Computed values

1. Mg on Zr's site in amorphous Cu50Zr50, mean over sites: PBEsol on r²SCAN geometries (remark: not checked against measurements; a learned potential made the glass; only 1 site gave a value; sites were chosen for an easy hop of the host's atom) solute–vacancy binding energy for an adjacent Zr vacancy (positive = attraction) -0.07 eV, Em into a neighbouring V_Zr 0.36 eV